Relaxed structures from a DFT study of these cases:
- H2 adsorbed on amorphous Ta2O5 with 4.7 OH per nm², carrying the product of O-H* + MoO2(acac)2 → O-MoO2(acac)* + Hacac
- the reaction MoO2(acac)* + H2 → MoHO2* + Hacac on amorphous Ta2O5 with 4.7 OH per nm², carrying the product of O-H* + MoO2(acac)2 → O-MoO2(acac)* + Hacac
- the reaction MoO2(acac)* + H2 → MoHO(OH)(acac)* on amorphous Ta2O5 with 4.7 OH per nm², carrying the product of O-H* + MoO2(acac)2 → O-MoO2(acac)* + Hacac

They can include metastable forms and reference structures, such as a clean host or a free molecule. Learned potentials proposed many of the starting structures, and made any amorphous part.

A slab (C5H18MoO70Ta24), relaxed in r2SCAN+rVV10 with the first 49 atoms held:
118
Lattice="11.1278 0 0 -0.443 11.4116 0 0 0 27.5" pbc="T T F"
H 3.724 9.519 6
H 2.882 7.387 6.176
O 2.842 9.295 6.318
O 2.924 6.495 6.567
H 0.595 9.244 6.573
H 1.854 0.684 7.546
O 0.745 9.534 7.479
H 6.773 5.905 7.679
O 9.882 7.999 7.74
O 7.698 6.181 7.752
O 4.599 10.292 7.785
O 2.536 0.328 8.125
O 4.84 5.154 8.054
Ta 2.679 9.712 8.248
Ta 3.183 6.081 8.387
O 7.596 0.341 8.471
O 9.711 10.951 8.577
H 5.228 4.592 8.747
O 1.61 5.16 8.701
O 10.525 2.332 8.774
O 10.202 5.142 8.752
Ta 9.133 6.652 8.841
O 3.209 7.957 8.753
Ta 5.841 0.005 9.033
O 1.934 2.64 8.963
Ta 10.502 9.309 9.037
O 4.866 1.625 9.154
Ta 9.224 1.087 9.33
Ta 0.372 3.85 9.551
O 7.918 2.576 9.663
O 1.227 9.526 9.707
Ta 3.028 1.444 9.814
O 8.508 8.423 9.819
O 3.427 10.754 9.916
O -0.254 7.551 10.129
O 3.652 5.792 10.381
O 8.093 5.994 10.474
O 5.946 4.169 10.618
O 5.814 10.594 10.649
Ta 7.89 4.029 10.814
O 9.86 3.814 10.904
O 9.649 0.663 11.041
O 5.704 8.032 10.97
O 10.435 9.963 11.014
O 1.763 1.004 11.234
O 3.557 2.826 11.165
O 1.224 3.877 11.188
Ta 7.494 7.897 11.373
O 2.809 8.551 11.393
Ta 0.795 8.455 11.535
Ta 4.328 4.605 11.559
Ta 4.376 9.512 11.609
Ta 0.249 0.007 12.206
O 1.252 6.784 12.437
O 7.686 9.42 12.45
O 3.806 11.2 12.538
O -0.029 2.021 12.568
O 7.977 3.536 12.575
O 10.162 8.062 12.64
Ta 1.95 2.728 12.728
O 0.984 9.975 12.724
O 5.387 5.422 12.933
Ta 9.998 3.547 13.006
O 2.901 4.631 12.976
O 7.673 6.811 12.998
O 10.01 5.395 13.067
O 4.802 8.951 13.351
O 3.583 2.319 13.684
O 9.744 11.104 13.693
O 1.669 0.869 13.771
O 0.794 3.894 13.865
Ta 1.665 5.857 14.004
Ta 3.534 0.407 14.109
Ta 9.632 7.03 14.07
Ta 8.221 10.168 14.128
O 6.769 11.378 14.198
Ta 6.517 5.885 14.362
O 3.018 7.054 14.481
O 9.3 3.027 14.661
O 0.153 6.837 14.886
O 8.657 8.506 14.942
O 2.94 10.069 14.974
O 8.38 5.717 15.174
Ta 4.059 8.532 15.161
O 5.641 7.175 15.269
O 6.439 4.261 15.36
O 4.911 0.844 15.451
H -0.303 11.393 15.868
Ta 6.645 0.4 16.016
Ta 8.207 3.848 16.045
O 1.74 5.187 15.998
O 5.47 9.752 16.077
O 8.093 10.763 16.121
O 7.486 2.045 16.322
O 10.206 4.34 16.606
H 8.272 10.119 16.811
O 3.508 8.076 16.941
H 0.835 10.479 16.895
C 0.146 11.321 16.86
H 5.64 9.43 16.972
O 0.49 2.239 17.113
C 1.267 1.197 17.167
Mo 0.768 4.251 17.176
H 3.139 7.24 17.238
H 3.169 0.321 17.549
C 2.608 1.244 17.496
H 5.251 2.909 17.54
H 10.458 11.173 17.572
O 2.617 3.558 17.83
C 3.227 2.45 17.869
O 7.95 4.293 17.884
O 6.118 11.361 17.923
C 4.631 2.51 18.349
H 7.068 0.503 18.522
H 8.653 4.585 18.47
H 5.003 1.53 18.631
O 0.646 5.079 18.641
H 4.7 3.216 19.177

A slab (C5H20MoO70Ta24), relaxed in r2SCAN+rVV10 with the first 49 atoms held:
120
Lattice="11.1278 0 0 -0.443 11.4116 0 0 0 27.5" pbc="T T F"
H 3.724 9.519 6
H 2.882 7.387 6.176
O 2.842 9.295 6.318
O 2.924 6.495 6.567
H 0.595 9.244 6.573
H 1.854 0.684 7.546
O 0.745 9.534 7.479
H 6.773 5.905 7.679
O 9.882 7.999 7.74
O 7.698 6.181 7.752
O 4.599 10.292 7.785
O 2.536 0.328 8.125
O 4.84 5.154 8.054
Ta 2.679 9.712 8.248
Ta 3.183 6.081 8.387
O 7.596 0.341 8.471
O 9.711 10.951 8.577
H 5.228 4.592 8.747
O 1.61 5.16 8.701
O 10.525 2.332 8.774
O 10.202 5.142 8.752
Ta 9.133 6.652 8.841
O 3.209 7.957 8.753
Ta 5.841 0.005 9.033
O 1.934 2.64 8.963
Ta 10.502 9.309 9.037
O 4.866 1.625 9.154
Ta 9.224 1.087 9.33
Ta 0.372 3.85 9.551
O 7.918 2.576 9.663
O 1.227 9.526 9.707
Ta 3.028 1.444 9.814
O 8.508 8.423 9.819
O 3.427 10.754 9.916
O -0.254 7.551 10.129
O 3.652 5.792 10.381
O 8.093 5.994 10.474
O 5.946 4.169 10.618
O 5.814 10.594 10.649
Ta 7.89 4.029 10.814
O 9.86 3.814 10.904
O 9.649 0.663 11.041
O 5.704 8.032 10.97
O 10.435 9.963 11.014
O 1.763 1.004 11.234
O 3.557 2.826 11.165
O 1.224 3.877 11.188
Ta 7.494 7.897 11.373
O 2.809 8.551 11.393
Ta 0.797 8.456 11.533
Ta 4.328 4.605 11.559
Ta 4.377 9.505 11.607
Ta 0.253 0.006 12.206
O 1.247 6.783 12.434
O 7.68 9.425 12.454
O 3.818 11.2 12.541
O -0.026 2.02 12.578
O 7.978 3.535 12.575
O 10.155 8.066 12.638
Ta 1.953 2.73 12.729
O 0.987 9.973 12.725
O 5.387 5.425 12.932
Ta 9.996 3.549 13.012
O 2.903 4.631 12.975
O 7.67 6.814 12.999
O 10.004 5.398 13.077
O 4.771 8.914 13.332
O 3.598 2.328 13.687
O 9.757 11.098 13.699
O 1.69 0.869 13.77
O 0.797 3.899 13.86
Ta 1.663 5.859 14.001
Ta 3.561 0.423 14.107
Ta 9.628 7.039 14.072
Ta 8.218 10.186 14.124
O 7.259 0.022 14.214
Ta 6.517 5.881 14.362
O 3.026 7.044 14.473
O 9.302 3.048 14.672
O 0.153 6.849 14.884
O 8.641 8.514 14.948
O 2.986 10.091 15.012
O 8.375 5.736 15.183
Ta 4.055 8.529 15.17
O 6.448 4.251 15.346
O 5.641 7.159 15.293
O 4.957 0.841 15.44
O 5.583 9.677 15.948
H 0.156 0.06 15.971
O 1.729 5.189 15.996
Ta 6.678 0.424 16.054
Ta 8.212 3.865 16.066
O 8.095 10.776 16.145
H 6.237 9.077 16.33
O 7.511 2.065 16.375
O 10.198 4.351 16.633
O 3.471 8.071 16.936
H 8.38 10.204 16.862
H 0.954 10.579 16.895
C 0.233 11.395 16.928
C 1.325 1.291 17.223
O 0.509 2.303 17.211
Mo 0.756 4.323 17.224
H 3.068 7.25 17.232
H 5.224 3.103 17.364
H 7.884 7.91 17.369
H 3.279 0.488 17.491
C 2.678 1.385 17.493
H 10.607 11.199 17.695
C 3.264 2.603 17.884
O 2.591 3.678 17.945
O 7.916 4.383 17.876
O 5.958 11.4 17.913
H 7.539 8.108 18.001
C 4.696 2.727 18.248
H 5.57 10.57 18.198
H 5.144 1.781 18.536
H 8.591 4.652 18.504
O 0.605 5.245 18.63
H 4.815 3.477 19.028

A slab (C5H20MoO70Ta24), relaxed in r2SCAN+rVV10 with the first 49 atoms held:
120
Lattice="11.1278 0 0 -0.443 11.4116 0 0 0 27.5" pbc="T T F"
H 3.724 9.519 6
H 2.882 7.387 6.176
O 2.842 9.295 6.318
O 2.924 6.495 6.567
H 0.595 9.244 6.573
H 1.854 0.684 7.546
O 0.745 9.534 7.479
H 6.773 5.905 7.679
O 9.882 7.999 7.74
O 7.698 6.181 7.752
O 4.599 10.292 7.785
O 2.536 0.328 8.125
O 4.84 5.154 8.054
Ta 2.679 9.712 8.248
Ta 3.183 6.081 8.387
O 7.596 0.341 8.471
O 9.711 10.951 8.577
H 5.228 4.592 8.747
O 1.61 5.16 8.701
O 10.525 2.332 8.774
O 10.202 5.142 8.752
Ta 9.133 6.652 8.841
O 3.209 7.957 8.753
Ta 5.841 0.005 9.033
O 1.934 2.64 8.963
Ta 10.502 9.309 9.037
O 4.866 1.625 9.154
Ta 9.224 1.087 9.33
Ta 0.372 3.85 9.551
O 7.918 2.576 9.663
O 1.227 9.526 9.707
Ta 3.028 1.444 9.814
O 8.508 8.423 9.819
O 3.427 10.754 9.916
O -0.254 7.551 10.129
O 3.652 5.792 10.381
O 8.093 5.994 10.474
O 5.946 4.169 10.618
O 5.814 10.594 10.649
Ta 7.89 4.029 10.814
O 9.86 3.814 10.904
O 9.649 0.663 11.041
O 5.704 8.032 10.97
O 10.435 9.963 11.014
O 1.763 1.004 11.234
O 3.557 2.826 11.165
O 1.224 3.877 11.188
Ta 7.494 7.897 11.373
O 2.809 8.551 11.393
Ta 0.795 8.455 11.535
Ta 4.328 4.605 11.559
Ta 4.376 9.512 11.61
Ta 0.25 0.007 12.205
O 1.253 6.784 12.439
O 7.684 9.421 12.45
O 3.806 11.199 12.539
O -0.029 2.021 12.569
O 7.976 3.534 12.575
O 10.163 8.063 12.64
Ta 1.95 2.729 12.728
O 0.985 9.975 12.723
O 5.386 5.425 12.931
Ta 9.997 3.547 13.008
O 2.902 4.631 12.977
O 7.673 6.811 12.997
O 10.006 5.395 13.067
O 4.801 8.949 13.351
O 3.583 2.319 13.685
O 9.747 11.103 13.694
O 1.669 0.869 13.771
O 0.793 3.896 13.864
Ta 1.666 5.858 14.005
Ta 3.534 0.408 14.11
Ta 9.632 7.031 14.07
Ta 8.221 10.172 14.127
O 6.779 11.393 14.194
Ta 6.517 5.885 14.361
O 3.02 7.055 14.483
O 9.301 3.032 14.664
O 0.153 6.837 14.886
O 8.653 8.505 14.941
O 2.942 10.07 14.978
O 8.378 5.723 15.179
Ta 4.059 8.534 15.163
O 5.645 7.176 15.272
O 4.915 0.843 15.449
O 6.44 4.259 15.355
H -0.298 11.395 15.857
Ta 6.649 0.402 16.016
Ta 8.206 3.85 16.048
O 1.737 5.184 15.999
O 5.48 9.754 16.06
O 8.092 10.759 16.122
O 7.49 2.047 16.328
O 10.203 4.341 16.615
H 8.253 10.103 16.807
O 3.521 8.074 16.944
H 5.705 9.398 16.93
H 0.83 10.48 16.894
C 0.142 11.323 16.854
O 0.486 2.24 17.115
C 1.264 1.198 17.164
Mo 0.766 4.252 17.18
H 3.172 7.233 17.252
H 7.467 7.972 17.359
H 3.167 0.322 17.537
C 2.606 1.245 17.488
H 5.248 2.92 17.543
H 10.447 11.178 17.557
O 2.616 3.558 17.833
C 3.225 2.449 17.866
O 7.94 4.306 17.884
O 6.122 11.359 17.921
H 7.381 8.202 18.064
C 4.629 2.506 18.346
H 7.078 0.499 18.518
H 8.638 4.602 18.472
H 5.005 1.523 18.612
O 0.648 5.084 18.643
H 4.697 3.199 19.184

A slab (C5H18MoO70Ta24), relaxed in r2SCAN+rVV10 with the first 49 atoms held:
118
Lattice="11.1278 0 0 -0.443 11.4116 0 0 0 27.5" pbc="T T F"
H 3.724 9.519 6
H 2.882 7.387 6.176
O 2.842 9.295 6.318
O 2.924 6.495 6.567
H 0.595 9.244 6.573
H 1.854 0.684 7.546
O 0.745 9.534 7.479
H 6.773 5.905 7.679
O 9.882 7.999 7.74
O 7.698 6.181 7.752
O 4.599 10.292 7.785
O 2.536 0.328 8.125
O 4.84 5.154 8.054
Ta 2.679 9.712 8.248
Ta 3.183 6.081 8.387
O 7.596 0.341 8.471
O 9.711 10.951 8.577
H 5.228 4.592 8.747
O 1.61 5.16 8.701
O 10.525 2.332 8.774
O 10.202 5.142 8.752
Ta 9.133 6.652 8.841
O 3.209 7.957 8.753
Ta 5.841 0.005 9.033
O 1.934 2.64 8.963
Ta 10.502 9.309 9.037
O 4.866 1.625 9.154
Ta 9.224 1.087 9.33
Ta 0.372 3.85 9.551
O 7.918 2.576 9.663
O 1.227 9.526 9.707
Ta 3.028 1.444 9.814
O 8.508 8.423 9.819
O 3.427 10.754 9.916
O -0.254 7.551 10.129
O 3.652 5.792 10.381
O 8.093 5.994 10.474
O 5.946 4.169 10.618
O 5.814 10.594 10.649
Ta 7.89 4.029 10.814
O 9.86 3.814 10.904
O 9.649 0.663 11.041
O 5.704 8.032 10.97
O 10.435 9.963 11.014
O 1.763 1.004 11.234
O 3.557 2.826 11.165
O 1.224 3.877 11.188
Ta 7.494 7.897 11.373
O 2.809 8.551 11.393
Ta 0.797 8.456 11.533
Ta 4.328 4.605 11.559
Ta 4.377 9.504 11.607
Ta 0.255 0.006 12.205
O 1.245 6.783 12.434
O 7.682 9.426 12.452
O 3.819 11.201 12.541
O -0.025 2.021 12.578
O 7.978 3.537 12.575
O 10.153 8.068 12.64
Ta 1.953 2.73 12.73
O 0.988 9.973 12.725
O 5.387 5.422 12.935
Ta 9.997 3.55 13.012
O 2.902 4.632 12.975
O 7.668 6.815 12.999
O 10.008 5.399 13.078
O 4.77 8.912 13.331
O 3.599 2.329 13.688
O 9.761 11.098 13.699
O 1.692 0.87 13.77
O 0.798 3.898 13.863
Ta 1.661 5.86 14.001
Ta 3.563 0.425 14.108
Ta 9.627 7.041 14.075
Ta 8.221 10.186 14.121
O 7.262 0.02 14.214
Ta 6.518 5.88 14.364
O 3.027 7.044 14.468
O 9.302 3.046 14.669
O 0.153 6.853 14.884
O 8.635 8.515 14.949
O 2.988 10.093 15.013
O 8.378 5.731 15.179
Ta 4.052 8.528 15.169
O 5.641 7.16 15.295
O 4.96 0.842 15.439
O 6.449 4.252 15.352
O 5.586 9.674 15.942
H 0.195 0.025 15.956
O 1.73 5.195 15.996
Ta 6.681 0.425 16.053
Ta 8.216 3.866 16.066
O 8.099 10.779 16.141
H 6.26 9.066 16.27
O 7.512 2.065 16.374
O 10.205 4.341 16.632
O 3.46 8.071 16.932
H 8.41 10.229 16.864
H 0.956 10.551 16.932
C 0.243 11.374 16.93
C 1.338 1.27 17.219
O 0.526 2.285 17.19
Mo 0.767 4.303 17.214
H 3.056 7.251 17.23
H 5.248 3.081 17.385
H 3.284 0.459 17.512
C 2.689 1.361 17.498
H 10.593 11.2 17.678
C 3.279 2.581 17.875
O 2.613 3.66 17.908
O 7.925 4.378 17.878
O 5.963 11.394 17.909
H 5.584 10.557 18.189
C 4.706 2.704 18.26
H 8.602 4.636 18.508
H 5.15 1.758 18.556
O 0.626 5.198 18.637
H 4.812 3.455 19.041

A slab (H12MoO68Ta24), relaxed in r2SCAN+rVV10 with the first 49 atoms held:
105
Lattice="11.1278 0 0 -0.443 11.4116 0 0 0 27.5" pbc="T T F"
H 3.724 9.519 6
H 2.882 7.387 6.176
O 2.842 9.295 6.318
O 2.924 6.495 6.567
H 0.595 9.244 6.573
H 1.854 0.684 7.546
O 0.745 9.534 7.479
H 6.773 5.905 7.679
O 9.882 7.999 7.74
O 7.698 6.181 7.752
O 4.599 10.292 7.785
O 2.536 0.328 8.125
O 4.84 5.154 8.054
Ta 2.679 9.712 8.248
Ta 3.183 6.081 8.387
O 7.596 0.341 8.471
O 9.711 10.951 8.577
H 5.228 4.592 8.747
O 1.61 5.16 8.701
O 10.525 2.332 8.774
O 10.202 5.142 8.752
Ta 9.133 6.652 8.841
O 3.209 7.957 8.753
Ta 5.841 0.005 9.033
O 1.934 2.64 8.963
Ta 10.502 9.309 9.037
O 4.866 1.625 9.154
Ta 9.224 1.087 9.33
Ta 0.372 3.85 9.551
O 7.918 2.576 9.663
O 1.227 9.526 9.707
Ta 3.028 1.444 9.814
O 8.508 8.423 9.819
O 3.427 10.754 9.916
O -0.254 7.551 10.129
O 3.652 5.792 10.381
O 8.093 5.994 10.474
O 5.946 4.169 10.618
O 5.814 10.594 10.649
Ta 7.89 4.029 10.814
O 9.86 3.814 10.904
O 9.649 0.663 11.041
O 5.704 8.032 10.97
O 10.435 9.963 11.014
O 1.763 1.004 11.234
O 3.557 2.826 11.165
O 1.224 3.877 11.188
Ta 7.494 7.897 11.373
O 2.809 8.551 11.393
Ta 4.34 4.606 11.55
Ta 0.809 8.474 11.53
Ta 4.379 9.509 11.62
Ta 0.236 0.014 12.215
O 1.251 6.765 12.417
O 7.712 9.412 12.459
O 3.815 11.209 12.521
O -0.053 2.024 12.573
O 7.975 3.502 12.57
Ta 1.939 2.715 12.717
O 10.253 8.091 12.732
O 1.008 9.999 12.705
O 5.386 5.472 12.913
Ta 9.989 3.568 13.021
O 2.926 4.615 12.973
O 9.937 5.422 13.019
O 7.691 6.834 13.012
O 4.756 8.928 13.348
O 3.575 2.317 13.672
O 9.736 11.102 13.698
O 1.66 0.876 13.758
O 0.776 3.924 13.81
Ta 1.718 5.838 13.943
Ta 3.531 0.408 14.087
Ta 9.635 7.019 14.089
Ta 8.208 10.18 14.15
O 6.758 11.367 14.222
Ta 6.501 5.926 14.36
O 3.008 7.073 14.46
O 9.339 3.164 14.728
O 0.13 6.616 14.963
O 8.653 8.505 14.956
O 2.951 10.084 14.971
O 8.349 5.764 15.205
Ta 4.031 8.543 15.208
O 6.414 4.28 15.307
O 5.622 7.191 15.311
O 4.893 0.836 15.437
O 1.943 5.001 15.924
O 5.523 9.699 16.027
Ta 6.618 0.443 16.058
Ta 8.139 3.9 16.077
O 8.048 10.792 16.156
O 7.484 2.084 16.289
H 6.203 9.124 16.398
O 10.136 4.468 16.816
O 3.35 8.115 16.921
H 8.44 10.349 16.912
Mo 0.643 5.086 17.122
H 2.602 7.668 17.328
O 6.355 0.129 17.923
O 7.774 4.364 17.878
O 0.663 6.573 17.93
H 5.451 10.79 18.302
H 1.136 4.036 18.374
H 8.396 4.585 18.573

A slab (C5H20MoO70Ta24), relaxed in r2SCAN+rVV10 with the first 49 atoms held:
120
Lattice="11.1278 0 0 -0.443 11.4116 0 0 0 27.5" pbc="T T F"
H 3.724 9.519 6
H 2.882 7.387 6.176
O 2.842 9.295 6.318
O 2.924 6.495 6.567
H 0.595 9.244 6.573
H 1.854 0.684 7.546
O 0.745 9.534 7.479
H 6.773 5.905 7.679
O 9.882 7.999 7.74
O 7.698 6.181 7.752
O 4.599 10.292 7.785
O 2.536 0.328 8.125
O 4.84 5.154 8.054
Ta 2.679 9.712 8.248
Ta 3.183 6.081 8.387
O 7.596 0.341 8.471
O 9.711 10.951 8.577
H 5.228 4.592 8.747
O 1.61 5.16 8.701
O 10.525 2.332 8.774
O 10.202 5.142 8.752
Ta 9.133 6.652 8.841
O 3.209 7.957 8.753
Ta 5.841 0.005 9.033
O 1.934 2.64 8.963
Ta 10.502 9.309 9.037
O 4.866 1.625 9.154
Ta 9.224 1.087 9.33
Ta 0.372 3.85 9.551
O 7.918 2.576 9.663
O 1.227 9.526 9.707
Ta 3.028 1.444 9.814
O 8.508 8.423 9.819
O 3.427 10.754 9.916
O -0.254 7.551 10.129
O 3.652 5.792 10.381
O 8.093 5.994 10.474
O 5.946 4.169 10.618
O 5.814 10.594 10.649
Ta 7.89 4.029 10.814
O 9.86 3.814 10.904
O 9.649 0.663 11.041
O 5.704 8.032 10.97
O 10.435 9.963 11.014
O 1.763 1.004 11.234
O 3.557 2.826 11.165
O 1.224 3.877 11.188
Ta 7.494 7.897 11.373
O 2.809 8.551 11.393
Ta 0.797 8.455 11.533
Ta 4.328 4.605 11.559
Ta 4.377 9.505 11.606
Ta 0.254 0.006 12.206
O 1.248 6.784 12.436
O 7.679 9.424 12.455
O 3.819 11.2 12.542
O -0.025 2.02 12.579
O 7.977 3.537 12.576
O 10.155 8.066 12.638
Ta 1.953 2.73 12.73
O 0.988 9.973 12.725
O 5.388 5.423 12.932
Ta 9.996 3.549 13.012
O 2.902 4.632 12.976
O 7.67 6.815 13
O 10.007 5.397 13.078
O 4.773 8.913 13.33
O 3.599 2.329 13.688
O 9.757 11.097 13.698
O 1.692 0.869 13.771
O 0.797 3.897 13.863
Ta 1.663 5.86 14.003
Ta 3.563 0.424 14.109
Ta 9.628 7.04 14.073
Ta 8.218 10.186 14.124
O 7.264 0.028 14.213
Ta 6.52 5.877 14.361
O 3.025 7.047 14.474
O 9.301 3.046 14.67
O 0.153 6.852 14.883
O 8.64 8.515 14.948
O 2.987 10.091 15.011
O 8.377 5.736 15.185
Ta 4.058 8.529 15.166
O 6.452 4.248 15.348
O 5.642 7.156 15.288
O 4.96 0.841 15.44
O 5.59 9.679 15.933
H 0.182 0.025 15.95
O 1.73 5.192 15.998
Ta 6.682 0.425 16.053
Ta 8.216 3.865 16.068
O 8.101 10.779 16.143
H 6.231 9.083 16.341
O 7.514 2.065 16.381
O 10.206 4.338 16.635
O 3.491 8.078 16.94
H 8.385 10.209 16.861
H 0.958 10.545 16.904
C 0.243 11.366 16.917
C 1.339 1.26 17.209
O 0.529 2.278 17.179
Mo 0.769 4.294 17.211
H 3.104 7.252 17.244
H 7.726 7.902 17.331
H 5.256 3.071 17.415
H 3.281 0.445 17.518
C 2.688 1.348 17.499
H 10.603 11.183 17.673
C 3.28 2.568 17.877
O 2.619 3.649 17.9
O 7.922 4.388 17.877
O 5.966 11.385 17.909
H 7.393 8.11 17.967
H 5.57 10.555 18.187
C 4.703 2.684 18.278
H 8.599 4.648 18.507
H 5.142 1.735 18.569
O 0.633 5.177 18.643
H 4.801 3.425 19.07

A slab (C5H20MoO70Ta24), relaxed in r2SCAN+rVV10 with the first 49 atoms held:
120
Lattice="11.1278 0 0 -0.443 11.4116 0 0 0 27.5" pbc="T T F"
H 3.724 9.519 6
H 2.882 7.387 6.176
O 2.842 9.295 6.318
O 2.924 6.495 6.567
H 0.595 9.244 6.573
H 1.854 0.684 7.546
O 0.745 9.534 7.479
H 6.773 5.905 7.679
O 9.882 7.999 7.74
O 7.698 6.181 7.752
O 4.599 10.292 7.785
O 2.536 0.328 8.125
O 4.84 5.154 8.054
Ta 2.679 9.712 8.248
Ta 3.183 6.081 8.387
O 7.596 0.341 8.471
O 9.711 10.951 8.577
H 5.228 4.592 8.747
O 1.61 5.16 8.701
O 10.525 2.332 8.774
O 10.202 5.142 8.752
Ta 9.133 6.652 8.841
O 3.209 7.957 8.753
Ta 5.841 0.005 9.033
O 1.934 2.64 8.963
Ta 10.502 9.309 9.037
O 4.866 1.625 9.154
Ta 9.224 1.087 9.33
Ta 0.372 3.85 9.551
O 7.918 2.576 9.663
O 1.227 9.526 9.707
Ta 3.028 1.444 9.814
O 8.508 8.423 9.819
O 3.427 10.754 9.916
O -0.254 7.551 10.129
O 3.652 5.792 10.381
O 8.093 5.994 10.474
O 5.946 4.169 10.618
O 5.814 10.594 10.649
Ta 7.89 4.029 10.814
O 9.86 3.814 10.904
O 9.649 0.663 11.041
O 5.704 8.032 10.97
O 10.435 9.963 11.014
O 1.763 1.004 11.234
O 3.557 2.826 11.165
O 1.224 3.877 11.188
Ta 7.494 7.897 11.373
O 2.809 8.551 11.393
Ta 0.795 8.455 11.534
Ta 4.328 4.605 11.559
Ta 4.376 9.512 11.61
Ta 0.25 0.007 12.205
O 1.252 6.784 12.439
O 7.684 9.42 12.451
O 3.807 11.199 12.539
O -0.029 2.021 12.569
O 7.976 3.534 12.575
O 10.163 8.063 12.64
Ta 1.95 2.729 12.728
O 0.985 9.975 12.723
O 5.386 5.424 12.932
Ta 9.997 3.547 13.007
O 2.902 4.631 12.977
O 7.673 6.811 12.997
O 10.006 5.395 13.067
O 4.801 8.948 13.351
O 3.583 2.32 13.685
O 9.747 11.103 13.694
O 1.67 0.869 13.771
O 0.793 3.896 13.863
Ta 1.666 5.858 14.005
Ta 3.535 0.408 14.11
Ta 9.632 7.03 14.069
Ta 8.221 10.171 14.128
O 6.778 11.391 14.195
Ta 6.517 5.885 14.361
O 3.019 7.054 14.484
O 9.3 3.032 14.663
O 0.152 6.836 14.887
O 8.653 8.505 14.94
O 2.943 10.071 14.977
O 8.378 5.722 15.179
Ta 4.059 8.534 15.163
O 5.644 7.175 15.272
O 4.915 0.843 15.45
O 6.44 4.259 15.356
H -0.287 11.396 15.857
Ta 6.649 0.401 16.017
Ta 8.206 3.849 16.048
O 1.738 5.183 15.999
O 5.478 9.753 16.064
O 8.092 10.758 16.122
O 7.489 2.046 16.327
O 10.203 4.343 16.611
H 8.253 10.102 16.806
O 3.514 8.075 16.943
H 5.698 9.402 16.937
H 0.833 10.485 16.905
C 0.146 11.328 16.857
O 0.484 2.244 17.122
C 1.264 1.204 17.168
Mo 0.764 4.258 17.183
H 3.148 7.24 17.248
H 7.619 7.978 17.35
H 3.172 0.333 17.532
C 2.608 1.254 17.488
H 5.243 2.929 17.527
H 10.445 11.184 17.554
O 2.61 3.565 17.846
C 3.224 2.458 17.869
O 7.942 4.303 17.884
O 6.12 11.36 17.922
H 7.524 8.201 18.056
C 4.631 2.519 18.338
H 7.079 0.495 18.521
H 8.642 4.604 18.47
H 5.011 1.538 18.606
O 0.641 5.097 18.642
H 4.707 3.217 19.172

A slab (C5H18MoO70Ta24), relaxed in r2SCAN+rVV10 with the first 49 atoms held:
118
Lattice="11.1278 0 0 -0.443 11.4116 0 0 0 27.5" pbc="T T F"
H 3.724 9.519 6
H 2.882 7.387 6.176
O 2.842 9.295 6.318
O 2.924 6.495 6.567
H 0.595 9.244 6.573
H 1.854 0.684 7.546
O 0.745 9.534 7.479
H 6.773 5.905 7.679
O 9.882 7.999 7.74
O 7.698 6.181 7.752
O 4.599 10.292 7.785
O 2.536 0.328 8.125
O 4.84 5.154 8.054
Ta 2.679 9.712 8.248
Ta 3.183 6.081 8.387
O 7.596 0.341 8.471
O 9.711 10.951 8.577
H 5.228 4.592 8.747
O 1.61 5.16 8.701
O 10.525 2.332 8.774
O 10.202 5.142 8.752
Ta 9.133 6.652 8.841
O 3.209 7.957 8.753
Ta 5.841 0.005 9.033
O 1.934 2.64 8.963
Ta 10.502 9.309 9.037
O 4.866 1.625 9.154
Ta 9.224 1.087 9.33
Ta 0.372 3.85 9.551
O 7.918 2.576 9.663
O 1.227 9.526 9.707
Ta 3.028 1.444 9.814
O 8.508 8.423 9.819
O 3.427 10.754 9.916
O -0.254 7.551 10.129
O 3.652 5.792 10.381
O 8.093 5.994 10.474
O 5.946 4.169 10.618
O 5.814 10.594 10.649
Ta 7.89 4.029 10.814
O 9.86 3.814 10.904
O 9.649 0.663 11.041
O 5.704 8.032 10.97
O 10.435 9.963 11.014
O 1.763 1.004 11.234
O 3.557 2.826 11.165
O 1.224 3.877 11.188
Ta 7.494 7.897 11.373
O 2.809 8.551 11.393
Ta 0.795 8.455 11.535
Ta 4.328 4.605 11.559
Ta 4.376 9.512 11.61
Ta 0.249 0.007 12.206
O 1.253 6.783 12.438
O 7.687 9.42 12.45
O 3.806 11.2 12.538
O -0.029 2.021 12.568
O 7.976 3.535 12.574
O 10.164 8.063 12.641
Ta 1.95 2.728 12.728
O 0.985 9.975 12.723
O 5.388 5.423 12.932
Ta 9.997 3.547 13.007
O 2.902 4.631 12.977
O 7.673 6.812 12.998
O 10.007 5.395 13.065
O 4.803 8.951 13.352
O 3.582 2.319 13.684
O 9.745 11.104 13.694
O 1.668 0.869 13.771
O 0.792 3.895 13.863
Ta 1.665 5.856 14.005
Ta 3.533 0.406 14.109
Ta 9.631 7.029 14.071
Ta 8.222 10.168 14.129
O 6.77 11.379 14.197
Ta 6.517 5.885 14.362
O 3.017 7.055 14.485
O 9.3 3.029 14.662
O 0.152 6.834 14.887
O 8.657 8.506 14.943
O 2.94 10.069 14.974
O 8.379 5.717 15.174
Ta 4.058 8.532 15.161
O 5.64 7.175 15.27
O 4.91 0.845 15.45
O 6.438 4.261 15.36
H -0.25 11.384 15.857
Ta 6.644 0.4 16.016
Ta 8.207 3.848 16.046
O 1.74 5.181 15.998
O 5.471 9.754 16.076
O 8.092 10.763 16.122
O 7.486 2.045 16.321
O 10.204 4.341 16.61
H 8.267 10.114 16.809
O 3.512 8.081 16.944
C 0.149 11.33 16.873
H 5.634 9.434 16.973
H 0.829 10.485 16.956
O 0.485 2.247 17.131
C 1.266 1.208 17.182
Mo 0.765 4.261 17.185
H 3.148 7.245 17.247
H 3.174 0.34 17.55
C 2.61 1.26 17.503
H 5.243 2.926 17.521
H 10.425 11.205 17.544
C 3.226 2.466 17.878
O 2.609 3.572 17.854
O 7.946 4.294 17.885
O 6.113 11.363 17.922
C 4.634 2.531 18.342
H 7.066 0.503 18.523
H 8.647 4.589 18.471
H 5.012 1.553 18.623
O 0.637 5.109 18.639
H 4.715 3.241 19.165
